Simulation summary

r2SCAN+rVV10 run on silver zinc phosphate (AgZnPO4) (space group I-4), (100) facet, 10.2 Å slab finished: VBM depth below vacuum = 7.1 eV
GGA-PBEsol run on InGa3N2Sb2 (space group R3m), (11-20) surface, 5.7 Å film finished: VBM depth below vacuum = 4.5 eV
GGA-PBEsol run on ordered Sn0.5Si0.5O2 (space group Cmmm), (010) facet, 9.7 Å slab finished: VBM depth below vacuum = 7.0 eV
GGA-PBEsol run on KCNS, (010) film, approx. thickness 13 Å, Te instead of the outermost S finished: VBM depth below vacuum = 5.6 eV
N12-SX run on Cs2SiH2F4 (space group C2/m), (010) surface, 11.8 Å film finished: VBM depth below vacuum = 6.6 eV
mBEEF run on BaScAuTe3 (barium scandium gold telluride) (space group P21/m), (110) facet, 11.5 Å slab finished: VBM depth below vacuum = 4.6 eV
HSE run on CdHgOSe (space group Pca21), (100) facet, 16.7 Å slab finished: VBM depth below vacuum = 5.8 eV
HISS run on In4NP3 (space group P3m1), (11-20) facet, 10.0 Å slab finished: VBM depth below vacuum = 5.8 eV
HSE12 run on Sr2Cu2CoO2S2 (space group I4/mmm), (100) facet, 5.7 Å slab (remark: doubtful) finished: VBM depth below vacuum = 4.2 eV
GGA-PBEsol run on SrGeF, (11-20) film, thickness t ≈ 8 Å (ordered-cell indices), Si substitution at the outermost Ge sites finished: VBM depth below vacuum = 3.2 eV
HSE run on Pb5Se2Te3 (space group I4/mmm), (100) surface, 8.9 Å film finished: VBM depth below vacuum = 5.0 eV
r²SCAN run on Ba2AlSiP (space group P21/m), (010) facet, 17.3 Å slab finished: VBM depth below vacuum = 2.9 eV
sX-LDA run on Pb6S5Te (space group C2/m), (100) facet, 10.4 Å slab finished: VBM depth below vacuum = 4.4 eV
r²SCAN run on CsHSe, (100) film, thickness t ≈ 10 Å (ordered-cell indices), Na substitution at the outermost Cs sites finished: VBM depth below vacuum = 5.1 eV
r2SCAN+D3(BJ) run on SrSnF6 (space group Fm-3m), (001) surface, 4.4 Å film finished: VBM depth below vacuum = 9.1 eV
WC run on Mg2Zn3S3Te2 (space group R3m), (11-20) facet, 4.1 Å slab finished: VBM depth below vacuum = 5.9 eV
GGA-PBEsol run on trigonal Na3InCl6 (space group P-31c), (0001) facet, 6.2 Å slab finished: VBM depth below vacuum = 6.9 eV
BEEF-vdW run on SrCaZn2Si2 (strontium calcium zinc silicide) (space group P-3m1), (11-20) facet, 10.5 Å slab finished: VBM depth below vacuum = 3.8 eV
HSE run on lithium indium sulfide (LiInS2) (space group Pna21), (100) facet, 6.9 Å slab finished: VBM depth below vacuum = 6.7 eV
HSE run on Ac2S2Te (space group P-3m1), (10-11) facet, 11.1 Å slab finished: VBM depth below vacuum = 3.2 eV
GGA-PBEsol run on WMo2AlN4 (tungsten molybdenum aluminum nitride) (space group P3m1), (11-20) facet, 5.9 Å slab finished: VBM depth below vacuum = 4.0 eV
HSE12+SOC run on NbAsO5 (space group P4/n), (100) surface, 6.6 Å film finished: VBM depth below vacuum = 9.6 eV
r²SCAN run on SrScIn intermetallic (space group P4/nmm), (100) facet, 9.8 Å slab finished: VBM depth below vacuum = 3.2 eV
DFT-LDA run on Zn3Se2Te (space group Cc), (010) facet, 12.3 Å slab finished: VBM depth below vacuum = 5.5 eV
sX-LDA run on Sr2Zn3O5 (strontium zinc oxide), (010) film, thickness t ≈ 8 Å (ordered-cell indices), Mg substitution at the outermost Zn sites finished: VBM depth below vacuum = 5.5 eV
HSE run on Ti2N2S (space group Cmc21), (010) surface, 8.9 Å film finished: VBM depth below vacuum = 6.5 eV
GAM run on Li2AgAsS4 (space group I-42m), (100) facet, 11.1 Å slab finished: VBM depth below vacuum = 6.0 eV
DFT-LDA run on MgHg2Te3 (magnesium mercury telluride) (space group Cmc21), (100) facet, 20.6 Å slab finished: VBM depth below vacuum = 5.4 eV
rVV10 run on ordered InSe0.75S0.25 (space group Pm), sheet, thickness 1 layer (remark: doubtful) finished: VBM depth below vacuum = 6.2 eV
MS1 run on GeSSe (space group Pmm2), sheet, thickness 1 layer (remark: doubtful) finished: VBM depth below vacuum = 4.7 eV
HSEsol run on Sc2InN3 (scandium indium nitride) (space group Cmcm), (001) facet, 4.5 Å slab finished: VBM depth below vacuum = 4.7 eV
TASK run on Cd2ZnSe3 (cadmium zinc selenide) (space group P3m1), (11-20) facet, 10.5 Å slab finished: VBM depth below vacuum = 6.0 eV